{"formula": "cubic Sr3SbO", "sg": "No. 221", "xc": "r²SCAN", "ρ [g cm⁻³]": 5.01, "decomposition energy ΔEd (compound minus competing phases) [meV/atom]": 149, "cohesive energy [eV atom⁻¹]": 3.88, "total DOS at the Fermi energy [per eV per atom]": 0.52}
{"formula": "tetragonal Ti2Sb2O", "sg": "No. 139", "xc": "r²SCAN", "magnetic moment [μ_B/atom]": 0.00}
{"formula": "Mg24HgZn7O32", "sg": "Pm-3m", "xc": "r²SCAN", "volume per atom [Å^3/atom]": 9.6}
{"formula": "orthorhombic Zr8Ge8Sb2AsTe5", "sg": "No. 35", "xc": "r²SCAN", "compression modulus [GPa]": 96}